DFT results

Within DFT-r2SCAN, CsCl-type LiAu (Pm-3m, cubic) is found to have a volume of 15.0 Å³/atom.
BAlAsBi (P3m1, trigonal) (constrained to the BAlAsSb lattice) was studied in DFT-HSE06, where its calculated band gap equals 0.00 eV.
GaB3N2P2 (P3m1) (on the lattice of AlB3N2P2) was studied in r2SCAN+rVV10, where its mean electron mass equals 0.33 m_e.
Ag2VF6 (P-3m1) was studied in PBE+D3(BJ), where its volume equals 19.1 Å³/atom.
Within AM05, baddeleyite (ZrO₂) (+0.75% isotropic strain within the (001) plane) (remark: doubtful) is found to have a hole mass (harmonic mean over directions) of 2.442 m_e.
Within HSE06@PBE, a 2D form of GaSbSe₂Te (under an in-plane biaxial strain of +1.5%) is found to have a calculated band gap of 0.52 eV.
Within DFT-r2SCAN, Sn3Ge3P8 (R3) (remark: doubtful: the gap is so narrow that the bands may be inverted) is found to have a hole mass (harmonic mean over directions) of 0.652 m_e.
SnSiO4 (Cmmm) (-1% uniaxial strain along [001]) was studied in DFT-PBE, where its static permittivity equals 13.5.
Within DFT-PBEsol, PbCdTe₂ (R-3m, rhombohedral) (-0.75% isotropic strain within the (0001) plane) is found to have a volume of 29.9 Å³/atom.
Within PET-OMat-S (machine-learned potential), TiNb₂N₃ (I4/mmm, tetragonal) (+2% uniaxial deformation along [110]) is found to have an energy relative to the unstrained cell of 6.753 meV/atom and a uniaxial stress, positive in tension of 9.654 GPa.
Within PBE+U, LiMn₂PbF₉ (C2/c, monoclinic) is found to have a largest spin moment on one atom of 3.870 μB.
LiH (Fm-3m, cubic) (-1% isotropic strain within the (111) plane) was studied in DFT-PBE, where its calculated band gap equals 2.95 eV.
Within DFT-PBEsol, FePtNi₂ (Pmm2, orthorhombic) is found to have a volume of 12.0 Å³/atom.
Within PET-OMAD-S (machine-learned potential), In₃GaAs₂Sb₂ (P-4m2, tetragonal) is found to have a lowest optical phonon at the zone centre (negative if imaginary) of 42.67 cm⁻¹.
Within rev-vdW-DF2, Hf2SSe3 (Cm) is found to have a volume of 24.2 Å³/atom.
SrCa2F6 (I4/mmm) was studied in DFT-PBE, where its lowest optical phonon at the zone centre (negative if imaginary) equals 93.88 cm⁻¹, its mean electronic relative permittivity equals 2.253, its long-wavelength refractive index (mean over directions) equals 1.501 and its birefringence (extraordinary less ordinary index) equals 0.002.